Calculated properties

Na₃Sr₃AsSb₂ in P6̄2m, No. 189 (at 1.5 gigapascals) was studied in DFT-PBEsol (remark: without LO-TO splitting), where its ω_max(Γ) equals 215 cm⁻¹.

MnCo2Ge in Fm-3m (-3% biaxial strain in the (001) plane) was studied in PET-OMat-S (machine-learned potential) (remark: without LO-TO splitting), where its ω_max(Γ) equals 277 cm⁻¹.

Within N12, Li₂MgZnH₆ in R3, No. 146 (remark: without LO-TO splitting) is found to have an ω_max(Γ) of 1459 cm⁻¹.

Within DFT (r2SCAN), MoNi₆Zn in P4/mmm, No. 123 (remark: without LO-TO splitting) is found to have an ω_max(Γ) of 287 cm⁻¹.